Calculated properties

Crystal  Space group  Method  Remark  Result
MnPt5  P2/m  HSEsol  -  calculated band gap 0.00 eV
PdTe2Se3  Pm  HSE06  -  volume 25.2 Å³/atom
Zr2Mo3Ir  R-3m  HSE06  without LO-TO splitting  highest zone-center phonon 299 cm-1
ordered Sr0.5Ca0.5Fe2Ge2  Cmmm  r²SCAN+rVV10  -  volume 18.0 Å³/atom
Fr2NaTlF6  Fm-3m  r²SCAN  -  electron effective mass 0.67 m_e
NiSe  R-3m  LDA  -  density of states within about 0.2 eV of the Fermi level 0.749 states/eV per atom; mean Fermi velocity 4.122 10⁵ m/s
ordered Mg0.25Hg0.75O  I4/mmm  PBEsol  -  lowest optical phonon at the zone centre (negative if imaginary) 49.57 cm⁻¹; reflectance at 589 nm 26.73 %; refractive index at 589 nm 2.822; extinction coefficient at 589 nm 0.893; refractive index at 193 nm 1.681; extinction coefficient at 193 nm 0.833
Zr2RhGe  P2_1/m  SevenNet-0 (machine-learned potential)  -  formation energy -0.82 eV/atom
Ga5N2As3  R3m  SevenNet-0 (machine-learned potential)  -  lowest optical phonon at the zone centre (negative if imaginary) 38.71 cm⁻¹
MgSc2In  Cmcm  MS0  -  density of states within about 0.2 eV of the Fermi level 0.699 states/eV per atom
NaBZrO4  I-4  EV93  -  electron effective mass 0.85 m_e
ordered Cd0.75Zn0.25S0.5Te0.5  R3m  PBEsol  -  elastic constant C44 13.85 GPa; Poisson's ratio (Hill average) 0.350; longitudinal speed of sound in a polycrystal 3.708 km/s; transverse speed of sound in a polycrystal 1.781 km/s; elastic Debye temperature 197.1 K